Calculated properties

- fluorite-type Cl2Sr (Fm-3m), -1.5% [111] uniaxial strain: PET-OMat-S (machine-learned potential) strain energy 0.520 meV per atom, uniaxial stress σ (positive in tension) -0.391 GPa